DFT results

crystal, symmetry, case, theory, result, observed
Dy2VO5, P2_1/c, -, derived from displacements and Berry phases for the dielectric response (r²SCAN+U), ω_min of the polar optical modes 86 1/cm, -
double perovskite Ba2MgWO6, Fm-3m, -, DFT (r2SCAN), ρ_calc 7.20 g/cm^3; energy relative to the most stable decomposition products -54 meV/atom; crystal binding energy relative to isolated atoms 6.09 eV/atom, -
CaNi2Sn, Pmma, -, DFT (r2SCAN), theoretical band gap 0.00 eV, -
MgZr3Pd12, P4/mmm, -, DFT (r2SCAN), cell volume per atom 15.8 Å³ per atom, -
Ca4Au5Ge3, P-6m2, -, DFT (r2SCAN), "spectral width of the hyperbolic region 0.18 eV; CIELAB chroma 1; CIELAB L* 73; CIELAB a* 1; colour coordinate b* -1; minimum principal-axis plasma energy ħω_p,min 2.84 eV", -
PrP3O9·5H2O, P-1, -, r²SCAN+rVV10, ρ_calc 2.71 g/cm^3; energy relative to the most stable decomposition products 36 meV/atom, -
CaAg2O4, I4_1/a, "temperature: 300, mass of: Ca, mass: 200.6", "Boltzmann equation in r²SCAN+U, with Ca's mass set to 200.6", "average lattice thermal conductivity at 300 K (BTE, r2SCAN+U) with the atomic mass of one element changed 8.05 W/(m K); lattice thermal conductivity along the most conductive direction at 300 K from the Boltzmann transport equation (r2SCAN+U, atomic mass of one element changed) 8.63 W/(m K); minimum over directions of the lattice thermal conductivity κl at 300 K from r2SCAN+U Boltzmann transport with mass substitution on one element 7.76 W/(m K); κL,max/κL,min at 300 K with the mass of one element modified (r²SCAN+U, BTE) 1.11; average κL without isotope scattering at 300 K (r2SCAN+U BTE, one element's mass changed) 8.18 W/(m K); r2SCAN+U BTE mode-averaged phonon linewidth normalized by frequency at 300 K with mass substitution on one element 1.06 %", -
Ba2CaWO6, I4/m, (100) facet, DFT (r2SCAN), surface energy per unit area 1.07 J/m2, -
Ta5Nb5Mo2, P4/mmm, -, DFT (r2SCAN), net spin moment 0.00 μB per atom, -
Rb2LiScF6, Fm-3m, -, "HSE06 with independent particles, at 193 nm", 193 nm birefringence with the HSE06 hybrid functional (if the photon energy is less than the direct gap) 0.000; HSE06 refractive index at 193 nm (for photon energies below the direct gap) 1.56, -
Sr4Bi2O, I4mm, -, G₀W₀@r²SCAN (with r²SCAN's spin-orbit coupling added), theoretical spin-orbit-corrected G0W0 minimum direct gap 1.51 eV; smallest vertical gap minus band gap by single-shot GW including spin-orbit effects 0.07 eV, -
2H delafossite CuAlO2, -, -, hybrid DFT (HSE06), enthalpy of formation -2.19 eV/atom, -
PdZnIn, Cmcm, -, r²SCAN+rVV10, current spin polarisation (positive for majority spin) 0.00 %; vF (rms) 9.79 10⁵ m/s; ħω_p (minimum over directions) 5.00 eV; ρλ product 12.6 10⁻¹⁶ Ω m²; ρλ along the best axis 9.9 10⁻¹⁶ Ω m²; ρλ along the worst axis 17.9 10⁻¹⁶ Ω m², -
Pd2Cu5Ga, Pbam, -, DFT (r2SCAN), cell volume per atom 12.7 Å³ per atom, -
ordered Ta0.5Nb0.5, Cmmm, -, "the bands' velocities (r²SCAN, with PBEsol's spin-orbit correction)", "Drude plasma frequency from r2SCAN, SOC-corrected where applicable 8.45 eV", -
Ra4Hf3TiO12, P4/mmm, -, DFT (r2SCAN), cell volume per atom 14.6 Å³ per atom, -
Ta2S9, P-1, -, "strained cells' levels (r²SCAN, without spin-orbit coupling)", electron deformation potential 1.2 eV, -
AcH2, Fm-3m, -, DFT (r2SCAN), enthalpy of formation -0.69 eV/atom, -
Ta3C2, R-3m, -, "r²SCAN, with independent particles", Im(ñ) of the film at 365 nm 2.40; 365 nm refractive index (RI) of the film 2.55, -
Na5Pd2Tl5, C2/m, -, DFT (r2SCAN), enthalpy of formation -0.13 eV/atom, -
Ba2Zr7O16, R-3, (12-35) facet, r²SCAN+rVV10, surface energy per unit area 1.28 J/m2, -
clinopyroxene MgGeO3, C2/c, -, DFT (r2SCAN), "lattice contribution to the thermal conductivity along a at 600 K (Boltzmann transport, r2SCAN functional) 5.28 W/(m K); BTE-calculated b-direction phonon thermal conductivity κph at 600 K in r2SCAN 4.80 W/(m K); c-axis phonon thermal conductivity κph at T = 600 K (Boltzmann transport equation, r²SCAN meta-GGA) 7.98 W/(m K); cutoff MFP giving half of the total lattice thermal conductivity at 600 K by the BTE with the r2SCAN meta-GGA 27.8 nm; isotropic average of the lattice thermal conductivity tensor at 600 K without isotopic disorder (phonon Boltzmann equation, r2SCAN meta-GGA) 6.23 W/(m K); four-phonon (4ph) share of scattering among the phonons responsible for heat transport at 600 K from the Peierls–Boltzmann equation in r2SCAN 6.9 %", -
TiSi2O6, P42/mnm, -, DFT (r2SCAN), net spin moment 0.00 μB per atom, -
BaInSb, Pnma, (210) facet, r²SCAN+rVV10, surface energy per unit area 0.55 J/m2, -
Pt2GeO6, Pnnm, -, DFT (r2SCAN), theoretical smallest direct gap 1.36 eV, -
Y4Ni2GaGe4, C2/m, "(40-1) facet, without spin polarization", DFT (r2SCAN), surface energy per unit area 1.23 J/m2, -
half-Heusler GdPdBi, -, "gap: own, wavelength: 365, period: 100, width: 30, height: 150", "r²SCAN, with independent particles", 365 nm refractive index (RI) of the film 3.03; Im(ñ) of the film at 365 nm 2.02, -
Mg3NiSi3, C2/m, -, DFT (r2SCAN), ρ_calc 3.09 g/cm^3; energy relative to the most stable decomposition products 59 meV/atom; crystal binding energy relative to isolated atoms 3.62 eV/atom; DOS at EF 0.29 per eV per atom, -
Pd5Te2, C2/m, (20-1) facet, r²SCAN+rVV10, surface energy per unit area 0.99 J/m2, -
Na2HgPb, Cmcm, (101) surface, r²SCAN+rVV10, electron work function 3.32 eV, -
FeCo7, Im-3m, -, revTPSS, "max. atomic moment 2.71 μB; magnetisation μ0M 2.06 T; spin polarization ratio at the Fermi energy (absolute value) 75 %; lowest energy among non-FM spin configurations, referenced to FM 160 meV per magnetic atom", -
defect chalcopyrite HgGa2S4, I-4, -, DFT (r2SCAN), ρ_calc 4.85 g/cm^3; energy relative to the most stable decomposition products -28 meV/atom; crystal binding energy relative to isolated atoms 3.24 eV/atom, density 5 g/cm³ (defect chalcopyrite)